Computed values

Q: What does r2SCAN give for Fe2W2O9 [P21/m]?
A: The volumetric mass density is 5.72 g/cm3, the E$_{hull}$ (compound itself excluded from the hull) is 123 meV/atom and the crystal binding energy relative to isolated atoms is 5.86 eV per atom.

Q: What does r2SCAN+rVV10 give for ThTe$_{2}$ (thorium ditelluride) [#189]?
A: The volumetric mass density is 8.59 g/cm3, the E$_{hull}$ (compound itself excluded from the hull) is -43 meV/atom, the crystal binding energy relative to isolated atoms is 5.17 eV per atom and the density of states at the Fermi energy is 0.05 per eV per atom.